Simulation summary

In3GaTeSe2S (space group Pm); optB88-vdW; electron band mass 0.30 m₀
Co2SbAsO2 (space group P21); r²SCAN+rVV10; electron band mass 1.02 m₀
sodium lithium gold carbide Na2LiAu3C6 (space group R32); BLYP; electron band mass 0.36 m₀
magnesium lead iodide MgPb2I6 (space group C2/m); PBEsol+D3(BJ); electron band mass 0.38 m₀
Sc2Se2Te (space group Immm); LDA (remark: doubtful: the gap is so narrow that the bands may be inverted); electron band mass 0.38 m₀
rubidium potassium phosphide RbK2P (space group Fm-3m); r2SCAN; electron band mass 0.19 m₀
AgHg2BS4 (space group I-4); TASK; electron band mass 0.16 m₀
Ba4Se3Te (space group Pmmm); PBEsol (remark: doubtful); electron band mass 0.39 m₀
FrCuS (space group Cmcm); PBEsol; electron band mass 0.39 m₀
In2IClBr4 (space group P1); rVV10; electron band mass 0.32 m₀
BiSbSe2Te (space group P21/m); r²SCAN+rVV10; electron band mass 0.15 m₀
Rb2OsO2F4 (space group C2/m); PBEsol (remark: doubtful); electron band mass 4.21 m₀
gallium aluminum phosphide GaAl6P7 (space group I-4m2); PBEsol (remark: doubtful); electron band mass 0.33 m₀
CsAuTe (space group Cmcm); r2SCAN; electron band mass 0.47 m₀
Ce2N2S (space group P-3m1); r2SCAN; electron band mass 3.75 m₀
SbNSe (space group P21/c); HSE06+D3(BJ) (remark: doubtful: the cell isn't fully relaxed); electron band mass 0.67 m₀
Mg2Ge2PSb3 (space group C2); PBEsol; electron band mass 0.07 m₀
Al4NP2As (space group P-4m2); PBEsol; electron band mass 0.19 m₀
K2MgCl2I2 (space group I4/mmm); TASK; electron band mass 0.58 m₀
magnesium mercury chloride MgHg2Cl6 (space group C2/m); PBEsol+D3(BJ); electron band mass 1.04 m₀
AlB3SbAs3 (space group Cm); PBEsol (remark: doubtful: the gap is so narrow that the bands may be inverted); electron band mass 0.32 m₀
Al4P2AsSb (space group I-4); PBEsol (remark: doubtful); electron band mass 0.25 m₀
K2Na2ZrS3Se (space group Cm); PBEsol; electron band mass 0.67 m₀
HfTeF2 (space group R3m); PBEsol+D3(BJ)+SOC; electron band mass 1.05 m₀
MgGaAlS2Te2 (space group P1); LDA; electron band mass 0.21 m₀
Mg2CdSe2Te (space group Cmc21); r²SCAN+D3(BJ); electron band mass 0.19 m₀
scandium indium nitride Sc4InN5 (space group I4/m); LDA; electron band mass 0.53 m₀
TiSn2S5Se (space group P3m1); mTASK; electron band mass 0.94 m₀
mercury lead chloride HgPbCl6 (space group R-3); AM05; electron band mass 0.41 m₀
half-Heusler HfIrSb (space group F-43m); PBEsol; electron band mass 0.20 m₀
MgCdZnTeSe2 (space group Pm); r2SCAN; electron band mass 0.14 m₀
CuSbTe2 (space group Pnma); vdW-DF2; electron band mass 0.34 m₀